| formula | space group | case | method | substitution energy [eV] |
|---|---|---|---|---|
| Si3As4 | P-43m | P substituting for As, 1 in 16 | DFT-PBEsol | -0.17 |